Computed values

- LuBiAl2O6 (R3), -1.2% isotropic strain within the (0001) plane: PBE electron band mass 0.46 m_e
- Li3Fe3PdO8 (R-3m), +0.8% isotropic strain within the (0001) plane: r2SCAN volume per atom 9.9 Å³ per atom
- Ta5NbRu6 (C2/m), at 6 GPa: r2SCAN density of states within about 0.4 eV of the Fermi energy 0.765 states/eV per atom
- Mo4InSe8 (F-43m), -1.5% uniaxial deformation along [110]: PBE (remark: doubtful: the cells may differ in a second way, such as a distortion that only some of them made, so their differences needn't come from the stated change) net magnetic moment μ 0.06 Bohr magnetons per atom
- KScNiF6 (Imma): r2SCAN maximum atom-resolved spin moment 1.760 Bohr magnetons
- MgZnAl4O8 (F-43m): LDA (remark: doubtful) hole effective mass (harmonic mean over directions) 1.073 m_e
- NiO2 (R-3m), +1.2% isotropic strain within the (0001) plane: LDA volume per atom 10.3 Å³ per atom
- B27 TiSi: LDA density of states within about 0.2 eV of the Fermi energy 0.295 states/eV per atom